Computed values

With r²SCAN+rVV10, we obtain for the isolated Fe adatom on Ir(111) at an A step (square microfacet) an energy at the lower step edge relative to the terrace of -1.214 eV.
With DFT-PBEsol, we obtain for a single Ru adatom at a B step (with a triangular microfacet) of Ru(0001), with Ni in every third edge site (remark: functionals disagree on its spin; the added element's arrangement is assumed) an energy at the lower step edge relative to the terrace of -0.615 eV.
Calculations on the isolated W adatom on Os(0001) at an A step (square microfacet) with DFT-PBEsol yield an energy at the lower step edge relative to the terrace of -1.649 eV.
Calculations on a single W adatom at a close-packed step on vicinal Rh(100) with DFT-PBEsol (remark: the adatom is metastable, as it's lower once it enters or rearranges the surface) yield an energy at the lower step edge relative to the terrace of -0.444 eV.
With r²SCAN+rVV10, we obtain for the isolated Rh adatom on Re(0001) at an A step (square microfacet) an energy at the lower step edge relative to the terrace of -1.240 eV.
Calculations on isolated Au(ads) at step B (triangular microfacet) of Ag(111) with RPBE yield an energy at the lower step edge relative to the terrace of -0.353 eV.
Calculations on a single Cu adatom at a B step (with a triangular microfacet) of Pd(111) with r²SCAN+rVV10 (remark: the slab's magnetism may be an artefact) yield an energy at the lower step edge relative to the terrace of -0.757 eV.
Calculations on isolated Zr(ads) at step B (triangular microfacet) of Pt(111) with DFT-PBEsol (remark: the adatom is metastable, as it's lower once it enters or rearranges the surface) yield an energy at the lower step edge relative to the terrace of -1.158 eV.